- tetragonal Nb-Fe-Co compound Nb2FeCo9 (P4/mmm, tetragonal): DFT (r2SCAN) absorption cross section per particle volume (C_abs/V) for a small sphere immersed in water, 400 to 700 nm 8.5 μm²/μm³, absorption cross section per particle volume (C_abs/V) for a small sphere immersed in water, 700 to 1350 nm 2.7 μm²/μm³
- cubic francium cerium silver chloride Fr2CeAgCl6 (Fm-3m, cubic): hybrid DFT (HSE06) calculated lowest direct bandgap 4.71 eV
- orthorhombic GdY2Mg3HgAl2 (Amm2, orthorhombic): DFT (r2SCAN) plasma frequency ω_p 2.02 eV, r.m.s. Fermi speed 2.81 ×10⁵ m/s, λ × ρ_0 39.0 ×10⁻¹⁶ Ω m², lowest plasma frequency ω_p 1.27 eV, maximum plasma frequency 2.93 eV, ρ_0λ along the best axis 19.7 ×10⁻¹⁶ Ω m²
- La2Pd3AgSn4 (P-4m2): DFT (r2SCAN) B_0 95 GPa
- TiTa3Ru4 (Pmmm): DFT (r2SCAN) saturation magnetization 0.11 T, spin polarization at E_F 38 %
- orthorhombic samarium iridium silicide Sm3Ir2Si2 (Cmcm, orthorhombic): DFT (r2SCAN) shear elastic modulus 55.0 GPa, E-modulus 143 GPa, Poisson's ratio (μ) 0.30, theoretical density 10.2 g/cm³, bulk modulus of elasticity 117 GPa, universal anisotropic index 0.14
- BaRhSn3 (I4mm): DFT (r2SCAN) ΔH_f -0.65 eV atom⁻¹
- orthorhombic Mg-Au-Zn compound Mg5Au2Zn (Pbam, orthorhombic): DFT (r2SCAN) atomic volume 18.2 Å³/atom
- Y3Ir2Ga7 (Cmmm): DFT (r2SCAN) plasma frequency ω_p 4.32 eV, r.m.s. Fermi speed 5.57 ×10⁵ m/s, λ × ρ_0 15.8 ×10⁻¹⁶ Ω m², lowest plasma frequency ω_p 2.11 eV, maximum plasma frequency 5.15 eV, ρ_0λ along the best axis 11.2 ×10⁻¹⁶ Ω m²
- monoclinic cesium potassium bismuth oxide CsKBi2O4 (C2, monoclinic): DFT (r2SCAN) ΔH_f -1.45 eV atom⁻¹
- rhombohedral plutonium rhodium silicide Pu2Rh3Si (R-3m, rhombohedral): DFT (r2SCAN) average Bader volume of Pu 18.5 Å^3, average Bader volume of Rh 17.6 Å^3, average Bader volume of Si 13.2 Å^3
- monoclinic potassium lanthanum actinium telluride K3La2AcTe6 (C2/m, monoclinic): r2SCAN+rVV10 electron effective mass along b 0.52 m0, effective mass m_n* for electrons 4° away from the a axis 0.53 m0, electron effective mass along a direction 4° from the reciprocal axis c* 0.66 m0